cubic Ni$_{7}$Cd intermetallic (Fm$\bar{3}$m, No. 225) was studied in r2SCAN (remark: doubtful: it includes the strain energy of another functional's geometry), where its ΔE$_{f}$ equals 0.13 eV atom⁻¹.
rhombohedral iron palladium (FePd) (R$\bar{3}$m, No. 166) was studied in LDA, where its volume per atom equals 12.8 Å^3/atom.